Task: estimate the HISS result for B on Si's site near the interface of SiO2 on the polar faces of 4H-SiC (1.5 Å into the amorphous SiO2 from interface 2, the C face, (000-1), of 4H-SiC against SiO2, at a site bonded to 1 C + 3 O) (remark: one site in one model; the same calculation in HSE06 missed its lab check).
Answer: thermodynamic charge-state transition energy (+1/0) measured from the valence band top of 4H-SiC 0.44 eV and thermodynamic charge-state transition energy (0/-1) measured from the valence band top of 4H-SiC 1.54 eV